Calculated properties

Q: What does CCSD(T)//ωB97X-D3(BJ) give for the gas-phase dissociative ionization e⁻ + InMe2(NMe3) → InMe2 + NMe3⁺ + 2 e⁻ (remark: not checked against measurements)?
A: The thermochemical threshold at 0 K is 8.58 eV.

Task: estimate the r2SCAN-D4//ωB97X-D3(BJ) result for the gas-phase ion-pair formation e⁻ + Mo(CO)5(NMe3) → Mo(CO)4(NMe3)⁻ + CO⁺ + e⁻ (remark: not checked against measurements).
Answer: thermochemical threshold at 0 K 14.16 eV

Q: What does PBE0-D3(BJ)//ωB97X-D3(BJ) give for the gas-phase dissociative ionization e⁻ + GeH(NMe2) → GeH + NMe2⁺ (rearranged) + 2 e⁻ (remark: not checked against measurements)?
A: The thermochemical threshold at 0 K is 9.12 eV.

Task: estimate the ωB97M-V//ωB97X-D3(BJ) result for the gas-phase dissociative electron attachment e⁻ + SeMe(NEt2) → SeMe + NEt2⁻ (remark: not checked against measurements).
Answer: thermochemical threshold at 0 K 1.29 eV

Q: What does ωB97M-V//ωB97X-D3(BJ) give for the gas-phase ion-pair formation e⁻ + Fe(acac)3 → Fe(acac)2⁺ + acac⁻ + e⁻ (acac: acetylacetonato) (remark: not checked against measurements)?
A: The thermochemical threshold at 0 K is 6.22 eV.

Task: estimate the r2SCAN-D4//ωB97X-D3(BJ) result for the gas-phase dissociative ionization e⁻ + Fe(CO)3(py) → Fe(CO)2(py) + CO⁺ + 2 e⁻ (py: pyridine) (remark: not checked against measurements).
Answer: thermochemical threshold at 0 K 15.58 eV

Q: What does PBE0-D3(BJ)//ωB97X-D3(BJ) give for the gas-phase dissociative ionization e⁻ + MoO2(NH2)(iPr-amd) → MoO2(NH2) + iPr-amd⁺ (rearranged) + 2 e⁻ (iPr-amd: N,N'-diisopropylacetamidinato) (remark: not checked against measurements)?
A: The thermochemical threshold at 0 K is 9.36 eV.

Q: What does r2SCAN-D4//ωB97X-D3(BJ) give for the gas-phase dissociative ionization e⁻ + Zr(NHMe)(NMe2)3 → Zr(NHMe)(NMe2)2⁺ + NMe2 + 2 e⁻ (remark: not checked against measurements)?
A: The thermochemical threshold at 0 K is 8.70 eV.